DFT results

When the ligand transfer Cl* + Al(CH3)3 → CH3* + AlCl(CH3)2, which hands CH3 to a top Cu atom (originally bonded to 3 Cl) on CuCl(110) (1.60 nm² surface cell) is calculated with r2SCAN+rVV10 (remark: the product has a lower form; the whole slab distorted, so it may not be the real surface), the length of the new C-Cu bond in the product is 2.00 Å.